First-principles data

La4CoRu [P2_1/c, #14]
functional: r2SCAN
size of the Ru NMR quadrupolar coupling C_Q: 41.8 MHz
highest ν_NQR(Ru): 11.6 MHz

HfNbB3 [Cmcm, #63]
functional: r2SCAN
size of the Nb NMR quadrupolar coupling C_Q: 40.1 MHz
highest ν_NQR(Nb): 6.67 MHz